First-principles data

1. LAU-framework SiO2 at a temperature of 365 K and a pressure of 4 bar, 20% Xe/Kr feed, P_des = 0.02 bar: VASP (rev-vdW-DF2) working capacity 1.02 mmol/g, share released 81.8 %